We ran DFT-PBEsol on wurtzite GaN with Li on 2.08% of the cation sites and Si on 4.17% of the cation sites (stress-free, one quasi-random Ga45Si2LiN48 cell) (remark: the same calculation in r2SCAN+rVV10 missed its lab check) and found that its optical permittivity perpendicular to c is 5.78 and its optical permittivity along c is 5.97.
When Mn_Al at the Σ5 (310)[001] STGB in L1₂ Al$_{3}$Sc (one segregated atom for every 1.06 nm² of boundary) is calculated with DFT-PBEsol (remark: not checked against measurements), the Rice-Wang change in the work of separation per solute atom (negative if embrittling) (solute at its most stable site on either fracture surface) is 0.82 eV.
We ran PBEsol + Landauer transport on C solute at the (10-12)[1-210] STGB in hcp Ru (interstitial dopant, areal concentration 5.84×10¹⁸ m⁻²) (remark: the same calculation in r2SCAN missed its lab check on pure metals' clean boundaries; may not be converged) and found that its specific resistance added to the clean boundary's is 0.062 fΩ m², its specific resistance is 0.606 fΩ m², its mean electron reflection probability is 51.2 % and its Landauer conductance per area is 0.8454 ×10¹⁵ S/m².
When the etch step (*O)3SiF + Cl2(g) → (*O)2SiClF + *OCl (Cl2 breaking the Si-O back bond) on amorphous SiO2 with 4.1 OH per nm² (at the Si that starts bonded to F at 1.58, O at 1.60, O at 1.61 and O at 1.63 Å, whose 1.63 Å bond breaks, 1.45 nm² cell) is calculated with r²SCAN+rVV10 (remark: this method missed its lab check on barriers; a lower path may exist; one patch of a glass that a learned potential made; one site of one small amorphous model; the reference surface relaxed to a lower form; the surface is metastable, as it has a lower form), the activation barrier (from the adsorbed state) is 3.23 eV, the transition-state energy (relative to the separated reactants) is 2.79 eV, the reverse barrier is 2.17 eV and the overall barrier (largest rise from any state to a later one) is 3.23 eV.
When m-phase Hf$_{0.5}$Zr$_{0.5}$O$_{2}$ with P21/c symmetry (epitaxially strained to the (001) plane of the polar phase at 0% biaxial strain, in its own lowest-energy orientation, single Hf$_{16}$Zr$_{16}$O$_{64}$ SQS) is calculated with DFT-PBEsol (remark: not checked against measurements), the shortest edge of the pseudocubic cell is 5.034 Å, the middle edge of the pseudocubic cell is 5.242 Å and the longest edge of the pseudocubic cell is 5.276 Å.
We ran ωB97M(2)//PBE0-D3(BJ) on the gas-phase reaction Ga(guan)3 → Ga(guan)2 + guan (guan: N,N'-diisopropyl-2-dimethylamidoguanidinato) (remark: not checked against measurements) and found that its bond dissociation enthalpy at 298 K is 336.4 kJ/mol.
When monoclinic P21/c Hf$_{0.5}$Zr$_{0.5}$O$_{2}$ with 3.12% cation-site Mg doping and 1.56% of O sites vacant for charge compensation (epitaxially strained to the (001) plane of the polar phase at 0% biaxial strain, in its own lowest-energy orientation, single Zr$_{16}$Hf$_{15}$MgO$_{63}$ SQS) is calculated with r²SCAN+rVV10, the mean Bader charge of Mg is 1.77 e, the mean Bader charge of Hf is 2.72 e, the mean Bader charge of Zr is 2.68 e and the mean Bader charge of O is -1.35 e.
When the gas-phase dissociation Rh(thd)(CO)⁺ → Rh(thd) + CO⁺ (thd: 2,2,6,6-tetramethyl-3,5-heptanedionato) is calculated with ωB97M-V//ωB97X-D3(BJ) (remark: not checked against measurements; a ground state's spin is unsure; spin-contaminated), the dissociation energy at 0 K is 8.93 eV.
When the reaction [C2H3O2]* + AlMe2(OiPr) → Me* + [C2H3O2]AlMe(OiPr)* (AlMe2(OiPr) = isopropoxodimethylaluminium) at a full inhibitor layer of acetic acid (bound by AcOH + OH* → C2H3O2* + H2O; 5.4 per nm²), less one molecule per cell, on amorphous Al$_{2}$O$_{3}$ with 7.2×10¹⁴ OH/cm² (in-plane cell area 1.11 nm², pressure of the gas 10 Pa) is calculated with transition-state theory on HSE06-D3(BJ)//r²SCAN+rVV10 (remark: not checked against measurements; an unconfirmed saddle; one patch of a glass that a learned potential made; the product can fall back, so it assumes a further step that takes 1 s; the reference layer relaxed to a lower form; the slab has a lower form; with estimated vibrations), the log10 of the net rate per site in s⁻¹, ignoring competing reactions (150 °C) is -14.9, the log10 of the net rate per site in s⁻¹, ignoring competing reactions (250 °C) is -14.0 and the log10 of the net rate per site in s⁻¹, ignoring competing reactions (350 °C) is -14.5.
When in-plane F_S + V_S pair in a suspended 2H-MoS$_{2}$ monolayer is calculated with rev-vdW-DF2, the most stable charge with Fermi level in mid gap is 0.00 e.
When the reaction SiH3Me → SiH2Me* + H* (opening one of the surface's Si-Si bonds; SiH3Me = methylsilane) on Si(100)-(2×1) with two H per dimer, one on each dimer atom (1.18 nm² surface unit cell) is calculated with HSE06-D3(BJ)//r²SCAN+rVV10 (remark: r2SCAN+rVV10 missed its lab check on barriers), the activation barrier (from the adsorbed state) is 2.23 eV and the transition-state energy (relative to the separated reactants) is 1.87 eV.
When inward diffusion of O at the ferromagnetic Co(0001) surface (2.1 O atoms/nm², from its most stable site up to 2.15 Å deep to that 2.15 to 4.3 Å deep) is calculated with rev-vdW-DF2 + harmonic transition-state theory, the log10 of the rate constant in s⁻¹ (200 °C) is -6.1, the log10 of the rate constant in s⁻¹ (300 °C) is -2.8 and the log10 of the rate constant in s⁻¹ (400 °C) is -0.5.